Simulation summary

Calculations on a cubic YPd3(111) contact to monoclinic Ta2O5(100) with r2SCAN+rVV10 with HSE06 band edges (remark: this method failed a lab check: a barrier's change between two metals on one substrate) yield an n-SBH of 0.42 eV and a p-SBH of 4.27 eV.
Calculations on a-Y0.8Ga0.2O0.91N0.39/4H-SiC with r2SCAN with hybrid band edges (remark: a learned potential made the glass; this method failed a lab check: barrier for electrons) yield a conduction band offset (insulator relative to the semiconductor) of -0.154 eV.